[MACE-MPA-0 (machine-learned potential)] LaTaO4 (space group Cmc2_1): energy relative to the Pbca structure = -15.97 meV/atom
[r²SCAN] wurtzite-derived Mg2PN3, biaxial ε_∥ = -1.2%, (100) plane: mean electron effective mass = 0.41 m_e